DFT results

At the TPSS level, MnCdSSe [P3m1] (spins ferromagnetic) (remark: doubtful: it includes the strain energy of another functional's geometry) shows an E_f of -0.54 eV atom⁻¹.
At the PET-OMat-S (machine-learned potential) level, MnFePdPt [Pmm2] (remark: not the ground state) shows an E_f of -0.20 eV atom⁻¹.
At the PBE+U level, Na2Co5Si4O14 [P-1] shows an E_f of -2.33 eV atom⁻¹.
According to PET-OMAD-S+D3(BJ) (machine-learned potential), Ti3Si3N8 [P-6] has an E_f of -1.29 eV atom⁻¹.
According to DFT-PBE, AgNb [Cmmm] has an E_f of 0.25 eV atom⁻¹.
At the DFT-PBEsol level, Al3PAs2 [P3m1] shows an E_f of -0.49 eV atom⁻¹.
At the DFT-PBEsol level, Cd4SSe2Te [Pmm2] shows an E_f of -0.51 eV atom⁻¹.
At the DFT-r2SCAN level, Li2TaNbO6 [R-3] (remark: doubtful: it includes the strain energy of another functional's geometry) shows an E_f of -2.82 eV atom⁻¹.
According to SevenNet-0 (machine-learned potential), SiZr2TiO8 [I-4] has an E_f of -3.14 eV atom⁻¹.
At the PET-OMat-S+D3(BJ) (machine-learned potential) level, AlScN2 [P3m1] shows an E_f of -1.59 eV atom⁻¹.
At the SevenNet-l3i5 (machine-learned potential) level, TiSnSr2O6 [P4/mmm] shows an E_f of -2.66 eV atom⁻¹.
At the DFT-PBEsol level, WGe2SiO8 [Cmm2] shows an E_f of -1.93 eV atom⁻¹.
At the PET-OMat-S (machine-learned potential) level, Mg8S5Se3 [P3m1] shows an E_f of -1.35 eV atom⁻¹.
At the DFT-r2SCAN level, In2Pb3O5F2 [I4/mmm] (remark: doubtful: it includes the strain energy of another functional's geometry) shows an E_f of -1.70 eV atom⁻¹.
According to PET-OMAD-S (machine-learned potential), Zn3Mg3SSe5 [P3m1] has an E_f of -0.94 eV atom⁻¹.
At the DFT-PBEsol level, In2ScYN4 [R-3m] shows an E_f of -0.90 eV atom⁻¹.